{"formula": "tetragonal As₄AuPt₃Sr₂", "sg": "#115", "xc": "OFR2", "DOS within ~0.4 eV of EF [states/eV per atom]": 0.393}
{"formula": "Sn5SSe4", "sg": "C2/m", "case": "(100) surface, 12.1 Å film", "xc": "HSE06", "theoretical direct band gap [eV]": 1.204}